{"formula": "ordered Hf0.5Zr0.5O2", "sg": "Pc", "case": "(La_Hf + Mg_Hf) complex, polar orthorhombic phase, Hf and Zr in alternate (001) planes, charge -1, atom: O with 1 O at 1.51 Å, 1 Mg at 2.00 Å, 1 Zr at 2.23 Å and 1 La at 2.94 Å, 2.0 Å from the defect", "xc": "r²SCAN ΔSCF", "remark": "such values missed their lab check", "core-level O 1s binding-energy shift (relative to the same site in the perfect crystal) [eV]": 2.23, "core-level O 1s binding-energy shift (relative to the mean over O's sites in the perfect crystal) [eV]": 2.01, "initial-state part of the O 1s shift (relative to the same site in the perfect crystal) [eV]": 2.11, "final-state (screening) part of the O 1s shift (relative to the same site in the perfect crystal) [eV]": 0.12}
{"formula": "monoclinic HfO2", "sg": "P21/c", "case": "In on Hf's site next to interstitial Li, charge 0, atom: O with 2 Hf at 2.04 to 2.12 Å, 1 Li at 2.09 Å and 1 In at 2.17 Å, 2.1 Å from the defect", "xc": "r²SCAN ΔSCF", "remark": "such values missed their lab check", "core-level O 1s binding-energy shift (relative to the same site in the perfect crystal) [eV]": -0.18, "core-level O 1s binding-energy shift (relative to the mean over O's sites in the perfect crystal) [eV]": -0.42, "initial-state part of the O 1s shift (relative to the same site in the perfect crystal) [eV]": -0.12, "final-state (screening) part of the O 1s shift (relative to the same site in the perfect crystal) [eV]": -0.06}
{"formula": "amorphous In-Zn oxide (In:Zn = 5:1)", "case": "O atom (of a hydroxyl; neighbours In at 2.14 Å (which has 5 O), In at 2.15 Å (6 O); H at 1.000 Å; 1.0 Å from the defect) at interstitial H (charge -1; as a hydroxyl; nearest metals In at 2.6 Å, In at 2.7 Å, In at 2.7 Å, In at 3.0 Å and In at 3.1 Å)", "xc": "r²SCAN ΔSCF", "remark": "a learned potential made the glass; it may ionize in a larger cell; metals trap two of the electrons, and in HSE06 such forms are almost never as stable as charge +1; includes a lasting rearrangement of the glass; without the cell's charged background, about 0.2 eV higher per unit of positive charge", "core-level O 1s binding-energy shift (relative to its element's mean in the defect-free film) [eV]": 0.27}
{"formula": "a-In-Zn-O (cation ratio In:Zn = 1:1)", "case": "O atom (neighbours Zn at 1.92 Å (which has 4 O), Zn at 2.07 Å (4 O), In at 2.11 Å (5 O), In at 2.43 Å (5 O); 2.37 Å from the defect) at interstitial H (charge -1; as H on metal; nearest metals In at 1.8 Å, In at 1.9 Å, Zn at 2.9 Å, Zn at 3.0 Å and Zn at 3.2 Å)", "xc": "HSE06 ΔSCF on r²SCAN geometries", "remark": "not checked against measurements; a learned potential made the glass; usually not the lowest form at this charge; without the cell's charged background, about 0.2 eV higher per unit of positive charge", "core-level O 1s binding-energy shift (relative to its element's mean in the defect-free film) [eV]": -0.07}
{"formula": "amorphous SiO2 on monolayer MoS2", "case": "O atom (bonded to 2 Si at 1.61 Å with an angle of 137°; 5.3 Å from the defect's centre; 6.5 Å into the amorphous SiO2 from the interface) at an O vacancy (charge 0; 1.8 Å into the amorphous SiO2 from the interface) in a stack", "xc": "r²SCAN ΔSCF on HSE06+D3(BJ) geometries", "remark": "atoms' shifts narrowly missed their lab check; one small model of the interface", "core-level O 1s binding-energy shift (relative to the mean line inside the amorphous SiO2 without the defect) [eV]": 0.06}
{"formula": "amorphous 2:1:3 indium-gallium-zinc oxide", "case": "O atom (neighbours Ga at 1.89 Å (which has 5 O), In at 2.15 Å (5 O), In at 2.16 Å (6 O); 2.78 Å from the defect) at interstitial H (charge -1; as H on metal; nearest metals Zn at 1.9 Å, In at 1.9 Å, Zn at 2.1 Å, Zn at 2.2 Å and In at 3.4 Å)", "xc": "LAK ΔSCF on r²SCAN geometries", "remark": "not checked against measurements; a learned potential made the glass; usually not the lowest form at this charge; includes a lasting rearrangement of the glass; without the cell's charged background, about 0.2 eV higher per unit of positive charge", "core-level O 1s binding-energy shift (relative to its element's mean in the defect-free film) [eV]": -0.63}
{"formula": "a-In-Ga-O (cation ratio In:Ga = 2:1)", "case": "O atom (of a hydroxyl; neighbours Ga at 1.93 Å (which has 5 O), In at 2.34 Å (6 O), In at 2.40 Å (5 O); H at 0.984 Å; 0.98 Å from the defect) at interstitial H (charge -1; as a hydroxyl; nearest metals Ga at 2.4 Å, In at 2.5 Å, In at 2.7 Å, In at 2.9 Å and In at 3.0 Å)", "xc": "r²SCAN ΔSCF", "remark": "a learned potential made the glass; the structure isn't a minimum in HSE06; it may ionize in a larger cell; metals trap two of the electrons, and in HSE06 such forms are almost never as stable as charge +1; without the cell's charged background, about 0.2 eV higher per unit of positive charge", "core-level O 1s binding-energy shift (relative to its element's mean in the defect-free film) [eV]": 1.71}
{"formula": "amorphous 1:3:6 indium-gallium-zinc oxide", "case": "O atom (neighbours Ga at 1.89 Å (which has 4 O), Zn at 2.00 Å (4 O), In at 2.15 Å (5 O), Zn at 2.16 Å (3 O); 2.4 Å from the defect) at an O vacancy (charge 0; the missing O was bonded to 1 Ga and 3 Zn; nearest metals Zn at 1.5 Å, Ga at 2.2 Å, Zn at 2.4 Å, Zn at 2.6 Å and Ga at 3.1 Å)", "xc": "LAK ΔSCF on r²SCAN geometries", "remark": "not checked against measurements; a learned potential made the glass; it may ionize in a larger cell", "core-level O 1s binding-energy shift (relative to its element's mean in the defect-free film) [eV]": 0.06}
{"formula": "a-Ga-Zn-O (cation ratio Ga:Zn = 1:2)", "case": "O atom (of a hydroxyl; neighbours Ga at 1.92 Å (which has 4 O), Zn at 2.12 Å (4 O), Zn at 2.34 Å (5 O); H at 0.974 Å; 0.97 Å from the defect) at interstitial H (charge -1; as a hydroxyl; nearest metals Zn at 2.5 Å, Ga at 2.5 Å, Zn at 2.6 Å, Zn at 2.7 Å and Zn at 3.0 Å)", "xc": "LAK ΔSCF on r²SCAN geometries", "remark": "a learned potential made the glass; metals trap two of the electrons, and in HSE06 such forms are almost never as stable as charge +1; includes a lasting rearrangement of the glass; without the cell's charged background, about 0.2 eV higher per unit of positive charge", "core-level O 1s binding-energy shift (relative to its element's mean in the defect-free film) [eV]": 1.65}
{"formula": "a-Ga-Zn-O (cation ratio Ga:Zn = 2:1)", "case": "O atom (neighbours Ga at 1.90 Å (which has 4 O), Ga at 1.90 Å (4 O), Ga at 2.01 Å (5 O), Zn at 2.22 Å (5 O); 2.72 Å from the defect) at an O vacancy (charge +2; the missing O was bonded to 2 Ga and 1 Zn; nearest metals Zn at 2.4 Å, Ga at 2.5 Å, Ga at 2.8 Å, Ga at 2.9 Å and Zn at 3.3 Å)", "xc": "HSE06 ΔSCF on r²SCAN geometries", "remark": "not checked against measurements; a learned potential made the glass; without the cell's charged background, about 0.2 eV higher per unit of positive charge", "core-level O 1s binding-energy shift (relative to its element's mean in the defect-free film) [eV]": 0.61}
{"formula": "amorphous 2:2:1 indium-gallium-zinc oxide", "case": "hydroxyl's O at interstitial H (charge +1)", "xc": "HSE06 ΔSCF on r²SCAN geometries", "remark": "a learned potential made the glass; without the cell's charged background, about 0.2 eV higher per unit of positive charge; some sites include a lasting rearrangement of the glass", "core-level O 1s binding-energy shift (relative to its element's mean in the defect-free film, mean over 33 sites) [eV]": 1.38, "core-level O 1s binding-energy shift (relative to its element's mean in the defect-free film, lowest of 33 sites) [eV]": 0.31, "core-level O 1s binding-energy shift (relative to its element's mean in the defect-free film, highest of 33 sites) [eV]": 2.29}
{"formula": "relaxed-Si0.25Ge0.75(001)/SiO2 heterostructure", "case": "O atom (bonded to 2 Si at 1.64 to 1.65 Å with an angle of 157°; 3.5 Å from the defect's centre; 1.8 Å into the amorphous SiO2 from the interface) at a Ge dangling bond (backed by two Ge and one Si) (charge 0; spin moment 1 μB; 0.5 Å into the Si0.25Ge0.75 from the interface) in a stack", "xc": "PBEsol ΔSCF on HSE06 geometries", "remark": "atoms' shifts narrowly missed their lab check; one small model of the interface; the alloy is an ordered stand-in; the mean of any spin-split line", "core-level O 1s binding-energy shift (relative to the mean line inside the amorphous SiO2 without the defect) [eV]": -0.52}
{"formula": "amorphous In-Ga-Zn oxide (In:Ga:Zn = 1:4:1)", "case": "O atom (of a hydroxyl; neighbours Ga at 1.93 Å (which has 4 O), Ga at 1.98 Å (5 O); H at 1.003 Å; 1.0 Å from the defect) at interstitial H (charge +1; as a hydroxyl; nearest metals Ga at 2.3 Å, Ga at 2.4 Å, Ga at 2.7 Å, Ga at 3.0 Å and Ga at 3.0 Å)", "xc": "LAK ΔSCF on r²SCAN geometries", "remark": "a learned potential made the glass; without the cell's charged background, about 0.2 eV higher per unit of positive charge", "core-level O 1s binding-energy shift (relative to its element's mean in the defect-free film) [eV]": 1.39}
{"formula": "a-SiO2/a-InGaZnO4 stack (model 2)", "case": "O atom (bonded to 2 Ga at 1.83 to 1.85 Å and 1 Zn at 2.11 Å; 2.6 Å from the defect's centre; 3.2 Å into the amorphous InGaZnO4 from the interface) at an O vacancy with 2 N in place of 2 O beside it (charge +6; 4.0 Å into the amorphous InGaZnO4 from the interface) in a stack", "xc": "r²SCAN ΔSCF on HSE06 geometries", "remark": "atoms' shifts narrowly missed their lab check; one small model of the interface; includes a wider rearrangement of the stack; an unsure alignment; atoms move off their sites; the defect has rebonded away from its first site", "core-level O 1s binding-energy shift (relative to the same atom without the defect) [eV]": 1.90}
{"formula": "SiO2 on polar 4H-SiC surfaces", "case": "O atom (bonded to 1 Si at 1.60 Å and 1 Sb at 2.01 Å with an angle of 112°; bonded to the added Sb; 2.9 Å into the amorphous SiO2 from the interface at the Si face (0001) of 4H-SiC) at a Si dangling bond (backed by three O) with Sb in place of the Si (charge 0; 4.8 Å into the amorphous SiO2 from the interface at the Si face (0001) of 4H-SiC) in a stack", "xc": "HSE06 ΔSCF", "remark": "atoms' shifts narrowly missed their lab check; one small model of the interface", "core-level O 1s binding-energy shift (relative to the mean line inside the amorphous SiO2 without the defect) [eV]": -1.20}
{"formula": "SiO2 on Si(001)", "case": "O atom (bonded to 2 Si at 1.64 to 1.66 Å with an angle of 144°; 3.7 Å from the defect's centre; 0.4 Å into the Si from the interface) at a Si dangling bond (backed by three Si, a model of the Pb1 centre) with added S (charge +1; at the interface) in a stack", "xc": "PBEsol ΔSCF on HSE06 geometries", "remark": "atoms' shifts narrowly missed their lab check; one small model of the interface; includes this model's interface dipole", "core-level O 1s binding-energy shift (relative to the mean line inside the amorphous SiO2 without the defect) [eV]": -1.01, "initial-state part of the O 1s shift (relative to the mean line inside the amorphous SiO2 without the defect) [eV]": 0.61, "final-state (screening) part of the O 1s shift (relative to the mean line inside the amorphous SiO2 without the defect) [eV]": -1.62}
{"formula": "a-Ga-Zn-O (cation ratio Ga:Zn = 5:1)", "case": "O atom (neighbours Ga at 1.87 Å (which has 4 O), Ga at 1.87 Å (4 O), Zn at 1.97 Å (4 O); 2.53 Å from the defect) at an O vacancy (charge 0; the missing O was bonded to 2 Ga and 1 Zn; nearest metals Ga at 1.4 Å, Ga at 1.6 Å, Zn at 2.3 Å, Ga at 2.8 Å and Ga at 3.2 Å)", "xc": "HSE06 ΔSCF on r²SCAN geometries", "remark": "not checked against measurements; a learned potential made the glass", "core-level O 1s binding-energy shift (relative to its element's mean in the defect-free film) [eV]": 0.40}
{"formula": "SiO2 on Si0.75Ge0.25(001) strained to Si", "case": "O atom (bonded to 2 Si at 1.62 to 1.71 Å with an angle of 167°; 3.8 Å from the defect's centre; 0.1 Å into the amorphous SiO2 from the interface) at a Si vacancy (charge -1; spin moment 1 μB; 3.4 Å into the Si0.75Ge0.25 from the interface) in a stack", "xc": "r²SCAN ΔSCF on HSE06 geometries", "remark": "atoms' shifts narrowly missed their lab check; one small model of the interface; the alloy is an ordered stand-in; the mean of any spin-split line; atoms move off their sites; a bond of the stack has broken; the defect has rebonded away from its first site", "core-level O 1s binding-energy shift (relative to the same atom without the defect) [eV]": -0.79}
{"formula": "a-SiO2 capped with 2.1 trimethylsiloxy and 2.1 OH groups per nm²", "case": "O atom (in C5H10O2; bonded to H and C; donating an H bond to O) of reacted tBuCOOH (turned into C6H13O2 (with CH3 from the slab, on Si)), coverage 0.69 per nm²", "xc": "HSE06 ΔSCF on r²SCAN+rVV10 geometries", "remark": "not checked against measurements; one small patch, and a learned potential made the glass; the surface is metastable, as it has a lower form; other products may be lower", "core-level O 1s binding-energy shift (relative to O bonded to H and C in gaseous tBuCOOH) [eV]": -2.74}
{"formula": "amorphous Ga-Zn oxide (Ga:Zn = 1:5)", "case": "O atom (neighbours Ga at 1.88 Å (which has 4 O), Zn at 1.93 Å (4 O), Zn at 2.09 Å (4 O), Zn at 2.10 Å (4 O); 1.54 Å from the defect) at an O vacancy (charge +2; the missing O was bonded to 1 Ga and 3 Zn; nearest metals Zn at 1.8 Å, Zn at 2.1 Å, Zn at 2.3 Å, Ga at 2.5 Å and Zn at 3.2 Å)", "xc": "HSE06 ΔSCF on r²SCAN geometries", "remark": "not checked against measurements; a learned potential made the glass; without the cell's charged background, about 0.2 eV higher per unit of positive charge", "core-level O 1s binding-energy shift (relative to its element's mean in the defect-free film) [eV]": 0.66}
{"formula": "a-ZrO2/a-Al2O3 stack", "case": "O atom (bonded to 1 Al at 1.76 Å and 2 Zr at 2.04 to 2.24 Å; 2.0 Å from the defect's centre; 0.6 Å into the amorphous Al2O3 from the interface) at an O vacancy (charge +2; 2.0 Å into the amorphous Al2O3 from the interface) in a stack", "xc": "r²SCAN ΔSCF on HSE06 geometries", "remark": "atoms' shifts narrowly missed their lab check; one small model of the interface; includes a wider rearrangement of the stack; includes this model's interface dipole", "core-level O 1s binding-energy shift (relative to the mean line inside the amorphous ZrO2 without the defect) [eV]": 0.51}
{"formula": "cubic Sc2O3", "sg": "Ia-3", "case": "Zr on Sc's site, charge +1, on the Sc site with 6 O at 2.08 to 2.16 Å, atom: O with 1 Zr at 2.08 Å and 3 Sc at 2.12 to 2.20 Å, 2.1 Å from the defect", "xc": "HSE06 ΔSCF on r²SCAN geometries", "remark": "such values missed their lab check", "core-level O 1s binding-energy shift (relative to the perfect crystal) [eV]": 0.65}
{"formula": "amorphous In-Ga oxide (In:Ga = 3:1)", "case": "O atom (neighbours Ga at 1.93 Å (which has 5 O), In at 2.12 Å (6 O), In at 2.16 Å (6 O), In at 2.33 Å (5 O); 2.7 Å from the defect) at an O vacancy holding one H (charge +1; as H on metal; the missing O was bonded to 3 In and 1 Ga; nearest metals In at 2.1 Å, Ga at 2.2 Å, In at 2.2 Å, In at 2.5 Å and In at 3.4 Å)", "xc": "HSE06 ΔSCF on r²SCAN geometries", "remark": "not checked against measurements; a learned potential made the glass; without the cell's charged background, about 0.2 eV higher per unit of positive charge", "core-level O 1s binding-energy shift (relative to its element's mean in the defect-free film) [eV]": 0.26}
{"formula": "W(110)–amorphous Al2O3–W(110) junction with O added at an areal density of 6.2 nm⁻²", "case": "O atom (bonded to 2 Al at 1.77 to 1.87 Å and 1 W at 2.53 Å; bonded to the added W; 4.6 Å into the amorphous Al2O3 from the electrode's outer plane) at W on Al's site (2.4 Å into the amorphous Al2O3 from the electrode's outer plane) in a stack", "xc": "LAK ΔSCF on r²SCAN geometries", "remark": "atoms' shifts narrowly missed their lab check; one small model of the interface; the stack has a lower, rebuilt form; includes a wider rearrangement of the stack; the shift's zero is unsure by a few tenths of an eV", "core-level O 1s binding-energy shift (relative to the mean line 3 to 5.5 Å from the metal in the amorphous Al2O3 without the defect) [eV]": -2.17}